Computed values

* L12 Ni3Pt(110) slab (Pm-3m, #221): r2SCAN meta-GGA work function 4.6 eV
* Rh3Cu (I4/mmm), (213) surface: r2SCAN meta-GGA work function 4.9 eV
* monoclinic Nd2Er3Te6(131) slab (C2/m, #12): r2SCAN+rVV10 work function 3.3 eV
* trigonal La3TeS2(10-12) slab (P-3m1, #164): r2SCAN+rVV10 work function 2.4 eV